1. pristine Pt(111), Si atom (in SiH; bonded to H, and to 3 Pt of the surface) of reacted SiH4 (split into SiH (on Pt) and 3 × H (on Pt)), adsorbate coverage of 0.94 per nm²: PBEsol ΔSCF on r2SCAN+rVV10 geometries (remark: its lab check passed, but had no case like this; other products may be lower) Si 2p3/2 binding energy (referenced to the Fermi level, calibrated to one measured line) 99.78 eV